## InGaAs2, primary As recoil, CuAu-type ordered zinc blende, 2 Ga + 2 In nearest neighbours, 144-atom supercell, 0 K, PKA ≈3° from [1-1-1] and 66° from the nearest bond, impact parameter 2.3 Å to the As atom 3.7 Å ahead along the path, single trajectory at E_PKA = 10.9 eV
r²SCAN molecular dynamics results
potential energy over the perfect crystal's (at 7.28 fs): 0.52 eV
potential energy over the perfect crystal's (at 9.45 fs): 0.78 eV
potential energy over the perfect crystal's (at 13.89 fs): 1.33 eV
potential energy over the perfect crystal's (at 18.46 fs): 1.81 eV
potential energy over the perfect crystal's (at 27.96 fs): 2.55 eV
potential energy over the perfect crystal's (at 40.54 fs): 3.79 eV

## GaP (gallium monophosphide) (space group F-43m, #216), primary P recoil, E_PKA = 17.2 eV, one run, T = 0 K, 144 atoms, CN = 4 (Ga), initial velocity along [0.17 -1 0.01], 48° off the PKA→bonded neighbor vector, impact parameter b = 1.6 Å to Ga 4.2 Å ahead
r²SCAN results
remark: not checked against measurements
potential energy over the perfect crystal's (at the trajectory's highest frame): 13.01 eV

## AlF3, recoiling Al atom, α-AlF3 structure, bonded to 6 F, 176-atom cell at 0 K, kicked along [-0.28 1 -0.72 -0.28], 24° from pointing at a bonded neighbour, on a line that passes 0.8 Å from the F atom 1.6 Å ahead, one trajectory after a recoil of 74 eV
HSE06 on r²SCAN geometries results
remark: not checked against measurements
potential energy over the perfect crystal's (at the trajectory's highest frame): 47.29 eV